crystal; symmetry; functional; remark; volume [Å3/atom]
Sr2TaNO3; Immm; DFT-HSE06; -; 15
La₂Ni₃MnPb₄; P-4m2, No. 115; DFT-r2SCAN; not the ground state; 22